First-principles data

transition-state theory on r2SCAN+rVV10 gives the reaction Hf(NMe2)4 → HfC8H24N4(H)* (in which the surface's O-H bond parts, with what it took from the surface in brackets; Hf(NMe2)4 = tetrakis(dimethylamido)hafnium) at a full inhibitor layer of butyltrihydroxysilane (bound by Si(nBu)(OH)3 + OH* → SiC4H11O3* + H2O; 4.2 per nm²), less one molecule per cell, on amorphous HfO2 with 6.7 OH per nm² (1.19 nm² cell, gas at 10 Pa) (remark: not checked against measurements; from a constrained structure, not a true saddle; one patch of a glass that a learned potential made; the product can fall back, so it assumes a further step that takes 1 s; the reference layer relaxed to a lower form; with estimated vibrations) a log10 of net reaction events per site per second at 150 °C, disregarding competing reactions of -2.7, a log10 of net reaction events per site per second at 250 °C, disregarding competing reactions of -6.2 and a log10 of net reaction events per site per second at 350 °C, disregarding competing reactions of -8.5.
transition-state theory on ωB97M-V//r2SCAN+rVV10 predicts that bis(acetylacetonato)dioxomolybdenum adsorbed on silicon (100) surface, 2×1 dimer reconstruction, with one hydrogen atom on each dimer atom (cell footprint 2.36 nm²) (remark: not checked against measurements) has an Arrhenius E_des for intact molecular desorption at 250 °C of 0.83 eV, a base-10 logarithm of the rate constant for desorption of the intact molecule in s⁻¹ at 150 °C of 7.9, a base-10 logarithm of the rate constant for desorption of the intact molecule in s⁻¹ at 250 °C of 9.8, a base-10 logarithm of the rate constant for desorption of the intact molecule in s⁻¹ at 350 °C of 11.1 and a base-10 logarithm of the rate constant for desorption of the intact molecule in s⁻¹ at 450 °C of 11.9.
transition-state theory on optB88-vdW//r2SCAN+rVV10 gives the reaction HfCp2Cl2 → C10H9Cl2Hf* + H* (by C-H scission; HfCp2Cl2 = dichlorobis(cyclopentadienyl)hafnium) at a full inhibitor layer of aniline (bound by aniline → C6H6N* + ½ H2; 2.7 per nm²), less one molecule per cell, on bare (110) face of tungsten (lateral cell area 1.48 nm², under 10 Pa of gas) (remark: not checked against measurements; with estimated vibrations) an Arrhenius activation energy referenced to the adsorbed state at 250 °C of 0.42 eV, a log10(k/s⁻¹) from the adsorbed state at 250 °C of 9.0, a log10 of the backward rate constant (s⁻¹) at 250 °C of 4.8 and a log10 γ (γ = reaction probability per collision) at 250 °C of 0.0.
transition-state theory on optB88-vdW//r2SCAN+rVV10 gives the reaction O-H* + Hf(NMe2)4 → O-Hf(NMe2)3* + HNMe2 (Hf(NMe2)4 = tetrakis(dimethylamido)hafnium) at a full inhibitor layer of (dimethylamino)trimethylsilane (bound by SiMe3(NMe2) + H* → SiC3H9* + C2H7N; 2.5 per nm²) on amorphous Si2N2O slab bearing NH2 (1.7 nm⁻²), OH (3.4 nm⁻²) and NH (3.4 nm⁻²) (lateral cell area 1.18 nm², under 10 Pa of gas) (remark: not checked against measurements; from a constrained structure, not a true saddle; its edge-sharing tetrahedra may be unusually reactive; one patch of a glass that a learned potential made; the slab has a lower form; with estimated vibrations) a log10(k/s⁻¹) from the adsorbed state at 250 °C of -36.2.
transition-state theory on r2SCAN+rVV10 predicts that the reaction RuO4 → RuO3* + O* at a full inhibitor layer of butanethiol (bound by BuSH → C4H9S* + ½ H2; 5.7 per nm²) on bare Ru(0001) (1.57 nm² cell, gas at 10 Pa) (remark: not checked against measurements; each molecule is taken to wait as the bound ion; from a constrained structure, not a true saddle; the inhibitors move aside, over an unknown barrier; the rate leaves out the wait in a deeper state, so may be far too fast; the top may be a constrained point on the way into the layer; with estimated vibrations) has a log10 of the backward rate constant (s⁻¹) at 250 °C of -20.6 and a log10 γ (γ = reaction probability per collision) at 250 °C of -6.4.
transition-state theory on r2SCAN+rVV10 predicts that the reaction MoH(C5H5)2* + H2 → MoH2(C5H5)2* + H* (with that H on an atom that held the fragment) on TiN(111), with a full layer of O in the places of the next N, and H on one O in three, carrying the product of O-H* + MoCp2H2 → O-MoH(C5H5)2* + H2 (lateral cell area 0.93 nm², under 10 Pa of gas) (remark: not checked against measurements; a product has no bond to the surface, and might desorb; a structure isn't fully relaxed; other bonds change too; the precursor's own reaction is doubtful; the reference surface relaxed to a lower form) has a log10 of the backward rate constant (s⁻¹) at 250 °C of -11.1.
rev-vdW-DF2//r2SCAN+rVV10 gives the reaction C8H17S* → C8H16 + SH* at a full inhibitor layer of 1-octanethiol (bound by OctSH → C8H17S* + ½ H2; 5.9 per nm²) on bare (110) face of molybdenum (cell footprint 1.54 nm²) (remark: r2SCAN+rVV10 missed its lab check on layers' densities and losses) a ΔE_rxn to the adsorbed products of 1.50 eV, an energy of reaction to the separated products of 2.14 eV and a byproduct desorption energy, E_des of 0.63 eV.
r2SCAN+rVV10 gives MoO2Cl2 adsorbed on a full inhibitor layer of (dimethylamino)dimethyl(octyl)silane (bound by SiMe2(nOct)(NMe2) + H* → SiC10H23* + C2H7N; 2.8 per nm²), less one molecule per cell, on amorphous SiO2 surface bearing 4.1 OH groups per nm² (cell footprint 1.45 nm²) (remark: one patch of a glass that a learned potential made; the reference layer relaxed to a lower form; the slab has a lower form) a shortest Mo–O distance between the molecule and the surface (Mo in the molecule, O in the surface) of 2.52 Å, a height of the precursor Mo atom above the topmost heavy atom of the undisturbed layer of -5.7 Å and a q_Bader of the adsorbed molecule of -0.04 e.
transition-state theory on rev-vdW-DF2//r2SCAN+rVV10 predicts that tricarbonyl(trimethylenemethane)ruthenium adsorbed on a full inhibitor layer of 2,2,6,6-tetramethyl-3,5-heptanedione (enol) (bound by Hthd → C11H19O2* + ½ H2; 1.3 per nm²), less one molecule per cell, on bare Cu(111) (1.48 nm² cell) (remark: not checked against measurements; the inhibitors move aside, over an unknown barrier; with estimated vibrations) has a base-10 logarithm of the rate constant for desorption of the intact molecule in s⁻¹ at 150 °C of 9.9, a base-10 logarithm of the rate constant for desorption of the intact molecule in s⁻¹ at 250 °C of 11.5 and a base-10 logarithm of the rate constant for desorption of the intact molecule in s⁻¹ at 350 °C of 12.5.
transition-state theory on optB88-vdW//r2SCAN+rVV10 predicts that the reaction C6H6N* + H* → aniline at a full inhibitor layer of aniline (bound by aniline + OH* → C6H6N* + H2O; 4.9 per nm²) on hydroxylated wurtzite ZnO(0001), with 5.6 bridging OH per nm² (1.44 nm² cell) (remark: r2SCAN+rVV10 missed its lab check on layers' densities and losses; the initial surface has a lower form; the polar slab has an unscreened field) has an Arrhenius parameter E_a for the forward rate constant at 250 °C of 1.57 eV and a base-10 logarithm of the forward rate constant in s⁻¹ at 250 °C of -2.2.
transition-state theory on r2SCAN+rVV10 predicts that the reaction O-H* + MoCl5 → O-MoCl4* + HCl at a full inhibitor layer of aniline (bound by aniline + OH* → C6H6N* + H2O; 3.3 per nm²), less one molecule per cell, on hydroxylated hexagonal La2O3(0001), with 10.0 OH per nm² (1.20 nm² cell, gas at 10 Pa) (remark: not checked against measurements; from a constrained structure, not a true saddle; other bonds change too; the adsorbed precursor is ionized, so this holds only at about one per cell; the slab has a lower form; the surface has many forms, and lower ones may exist; the true top may be higher; with estimated vibrations) has a log10 of net reaction events per site per second at 250 °C, disregarding competing reactions of 4.1, a log10 of net reaction events per site per second at 400 °C, disregarding competing reactions of 4.1 and a log10 of net reaction events per site per second at 550 °C, disregarding competing reactions of 4.0.
rev-vdW-DF2//r2SCAN+rVV10 predicts that tetrakis(tert-butoxo)hafnium adsorbed on 4H-SiC(0001):H (one Si–H bond per topmost Si) (cell footprint 1.56 nm²) (remark: not checked against measurements; on the hexagonally stacked one of this polytype's two terraces) has a non-dissociative adsorption energy (negative if bound) of -0.66 eV.
transition-state theory on optB88-vdW//r2SCAN+rVV10 predicts that the reaction O-[C3H9Si]* + MoO2(acac)2 → O-MoO(acac)2(O[C3H9Si])* (MoO2(acac)2 = bis(acetylacetonato)dioxomolybdenum) at a full inhibitor layer of (dimethylamino)trimethylsilane (bound by SiMe3(NMe2) + H* → SiC3H9* + C2H7N; 2.7 per nm²) on amorphous Al2O3 surface bearing 7.2 OH groups per nm² (lateral cell area 1.11 nm², under 10 Pa of gas) (remark: not checked against measurements; one patch of a glass that a learned potential made; the slab has a lower form; with estimated vibrations) has a log10(k/s⁻¹) from the adsorbed state at 250 °C of -7.6.
transition-state theory on r2SCAN+rVV10 gives the reaction Ru(dmbd)(CO)3 → Ru(dmbd)(CO)2* + CO (Ru(dmbd)(CO)3 = tricarbonyl(2,3-dimethylbutadiene)ruthenium) on a-Si3N4 surface at coverages of 4.3 nm⁻² for F and 4.3 nm⁻² for NH (lateral cell area 1.16 nm², under 10 Pa of gas) (remark: this method missed its lab check on sticking probabilities; a higher saddle may lie on the way; an unconfirmed saddle; an upper limit; its edge-sharing tetrahedra may be unusually reactive; one patch of a glass that a learned potential made; the slab has a lower form) an Arrhenius activation energy referenced to the adsorbed state at 250 °C of 1.75 eV, a log10 of the prefactor of the reaction from the adsorbed state in s⁻¹ at 250 °C of 13.4, a log10(k/s⁻¹) from the adsorbed state at 250 °C of -3.5 and a log10 γ (γ = reaction probability per collision) at 250 °C of -14.8.